Formula & Symmetry & Case & Functional & Result \\
\hline
Ta$_{3}$Mo$_{13}$ & Amm2, no. 38 & substitutional niobium impurity at the tantalum site (site 1 of 2), 1-in-6 replacement & r²SCAN & lattice parameter a 8.975 Å; unit-cell parameter b 6.365 Å; lattice parameter c 8.973 Å; average distance from the impurity site to the 8 nearest atoms 2.761 Å; volume change per atom 0.014 % \\
Fr$_{2}$LuAgBr$_{6}$ & I4/mmm, no. 139 & - & r²SCAN & lattice parameter a 7.933 Å; lattice parameter c 11.22 Å \\
TaNb5C6 & P-3m1 & P substituting for C (site 3 of 3), 1 in 24 & r²SCAN & lattice parameter a 3.187 Å; lattice parameter c 15.62 Å; average distance from the impurity site to the 6 nearest atoms 2.441 Å; volume change per atom 1.920 % \\
Ga3AlPAs3 & P3m1 & - & r²SCAN & lattice parameter a 3.959 Å; lattice parameter c 13.05 Å \\
Al$_{2}$PBi & I$\bar{4}$2d, no. 122 & substitutional tellurium impurity at the phosphorus site, 1-in-8 replacement & r²SCAN & lattice parameter a 5.983 Å; lattice parameter c 11.70 Å; average distance from the impurity site to the 4 nearest atoms 2.718 Å; volume change per atom 2.290 % \\
GeTiTe$_{3}$ & - & two-dimensional (2D) nanosheet & r²SCAN & lattice parameter a 6.961 Å; thickness d from the bottommost to the topmost atom 3.601 Å \\
Sr$_{2}$Au$_{3}$Ga & Pmm2, no. 25 & substitutional zinc impurity at the gallium site, 1-in-4 replacement & r²SCAN & lattice parameter a 4.056 Å; unit-cell parameter b 4.627 Å; lattice parameter c 8.076 Å; average distance from the impurity site to the 3 nearest atoms 2.580 Å; volume change per atom 0.189 % \\
HfZr3S6Se2 & Cm & Bi substituting for Se (site 1 of 2), 25% Bi & r2SCAN+D3(BJ) & lattice parameter a 25.36 Å; unit-cell parameter b 3.661 Å; lattice parameter c 6.383 Å; average distance from the impurity site to the 3 nearest atoms 3.034 Å; volume change per atom 2.057 % \\
ZrAgAl & P-6m2 & - & r²SCAN & lattice parameter a 4.502 Å; lattice parameter c 3.186 Å; mass density 6.713 g/cm^3; mean nearest-neighbour (NN) spacing 2.749 Å; minimum atomic pair distance r$_{min}$ 2.599 Å \\
Rb$_{2}$NbCl$_{6}$ & Fm$\bar{3}$m, no. 225 & substitutional bismuth impurity at the niobium site, 1-in-4 replacement & r²SCAN & lattice parameter a 10.20 Å; average distance from the impurity site to the 6 nearest atoms 2.698 Å; volume change per atom 3.842 % \\
Nb$_{3}$Te$_{4}$ & P6$_{3}$/m, no. 176 & substitutional chlorine impurity at the tellurium site (6-fold site), 1-in-16 replacement & r²SCAN & lattice parameter a 10.82 Å; lattice parameter c 3.634 Å; average distance from the impurity site to the 6 nearest atoms 2.957 Å; volume change per atom -0.574 % \\
CoNiZn$_{2}$ & Fm$\bar{3}$m, no. 225 & substitutional lithium impurity at the nickel site, 1-in-8 replacement & r²SCAN & lattice parameter a 5.695 Å; average distance from the impurity site to the 8 nearest atoms 2.478 Å; volume change per atom 0.381 % \\
Ta$_{2}$BSe$_{2}$ & R$\bar{3}$m, no. 166 & - & r2SCAN+D3(BJ) & lattice parameter a 3.368 Å; lattice parameter c 26.97 Å; mass density 9.975 g/cm^3; mean nearest-neighbour (NN) spacing 2.417 Å; mean layer spacing 8.991 Å \\
CaGeO$_{3}$ perovskite & Pnma, no. 62 & substitutional yttrium impurity at the calcium site, 1-in-8 replacement & r²SCAN & lattice parameter a 5.340 Å; unit-cell parameter b 7.495 Å; lattice parameter c 5.287 Å; average distance from the impurity site to the 8 nearest atoms 2.415 Å; volume change per atom 2.175 % \\
Nb2WMo4 & Fmm2 & - & r²SCAN & lattice parameter a 3.186 Å; unit-cell parameter b 4.521 Å; lattice parameter c 31.60 Å; mass density 11.00 g/cm^3; mean nearest-neighbour (NN) spacing 2.734 Å; minimum atomic pair distance r$_{min}$ 2.705 Å \\
ZnMoO$_{4}$ & P2/c, no. 13 & substitutional gold impurity at the molybdenum site, 1-in-4 replacement & r²SCAN & lattice parameter a 4.646 Å; unit-cell parameter b 5.687 Å; lattice parameter c 4.978 Å; average distance from the impurity site to the 4 nearest atoms 1.980 Å; volume change per atom 0.594 % \\
Mg$_{8}$AuAl$_{2}$ & Immm, no. 71 & - & r²SCAN & lattice parameter a 4.805 Å; unit-cell parameter b 6.579 Å; lattice parameter c 14.29 Å; mass density 3.274 g/cm^3; mean nearest-neighbour (NN) spacing 2.822 Å; minimum atomic pair distance r$_{min}$ 2.678 Å \\
Pd5HgSe & P4/mmm & Te substituting for Se, 1 in 4 & r²SCAN & lattice parameter a 4.055 Å; lattice parameter c 7.166 Å; average distance from the impurity site to the 8 nearest atoms 2.606 Å; volume change per atom 1.586 % \\
Sr4Zn3Ga & Pmm2 & - & r²SCAN & lattice parameter a 4.571 Å; unit-cell parameter b 4.887 Å; lattice parameter c 11.16 Å \\
Sn$_{5}$Ge$_{7}$Si$_{4}$ & P3m1, no. 156 & substitutional indium impurity at the tin site (next to 4 Ge), 1-in-15 replacement & r²SCAN & lattice parameter a 4.145 Å; lattice parameter c 27.55 Å; average distance from the impurity site to the 4 nearest atoms 2.590 Å; volume change per atom -0.343 % \\
SrGeP2O8 & C2/c & - & HSE & lattice parameter a 16.42 Å; unit-cell parameter b 5.064 Å; lattice parameter c 7.962 Å \\
WMoSe3Te & Pmm2 & - & r2SCAN+rVV10 & lattice parameter a 3.363 Å; unit-cell parameter b 13.47 Å; lattice parameter c 5.816 Å \\
GaAl$_{5}$P$_{6}$ & R3, no. 146 & - & HSE & lattice parameter a 6.692 Å; lattice parameter c 19.04 Å \\
Ti6O7 & C2/m & Se substituting for O (site 3 of 4), 1 in 14 & r²SCAN & lattice parameter a 10.25 Å; unit-cell parameter b 5.819 Å; lattice parameter c 5.196 Å; average distance from the impurity site to the 4 nearest atoms 2.448 Å; volume change per atom 4.997 % \\
Co$_{2}$Ni$_{3}$Si$_{10}$ & I4/mmm, no. 139 & substitutional aluminum impurity at the silicon site (site 3 of 3), 5% Al doping & r²SCAN & lattice parameter a 3.788 Å; lattice parameter c 26.69 Å; average distance from the impurity site to the 4 nearest atoms 2.365 Å; volume change per atom 0.662 % \\
FeN$_{4}$ & P$\bar{1}$, no. 2 & - & r²SCAN & lattice parameter a 2.960 Å; unit-cell parameter b 3.747 Å; lattice parameter c 3.769 Å; mass density 4.984 g/cm^3; mean nearest-neighbour (NN) spacing 1.448 Å; minimum atomic pair distance r$_{min}$ 1.314 Å \\
ZnInAlTe$_{4}$ & I$\bar{4}$, no. 82 & substitutional lead impurity at the aluminum site, 1-in-5 replacement & HSE & lattice parameter a 6.205 Å; lattice parameter c 12.18 Å; average distance from the impurity site to the 4 nearest atoms 2.988 Å; volume change per atom 1.658 % \\
Mn$_{2}$Au$_{3}$Al & P4mm, no. 99 & - & r²SCAN & lattice parameter a 3.429 Å; lattice parameter c 8.431 Å \\
2H-ScCuO$_{2}$ & - & substitutional gadolinium impurity at the scandium site, 1-in-8 replacement & GGA-PBEsol & lattice parameter a 3.254 Å; lattice parameter c 11.27 Å; average distance from the impurity site to the 6 nearest atoms 2.251 Å; volume change per atom 3.099 % \\
Hg$_{3}$ZnTe$_{4}$ & R3m, no. 160 & substitutional silver impurity at the mercury site (site 3 of 3), 1-in-12 replacement & r²SCAN & lattice parameter a 4.537 Å; lattice parameter c 44.89 Å; average distance from the impurity site to the 4 nearest atoms 2.742 Å; volume change per atom -1.156 % \\
In$_{3}$BiTe$_{2}$ & I4/mmm, no. 139 & substitutional iron impurity at the indium site (next to 4 Bi and 2 Te), 1-in-15 replacement & r²SCAN & lattice parameter a 4.398 Å; lattice parameter c 18.55 Å; average distance from the impurity site to the 6 nearest atoms 2.870 Å; volume change per atom -1.670 % \\
In$_{4}$P$_{3}$As & P3m1, no. 156 & - & r²SCAN & lattice parameter a 4.203 Å; lattice parameter c 27.62 Å \\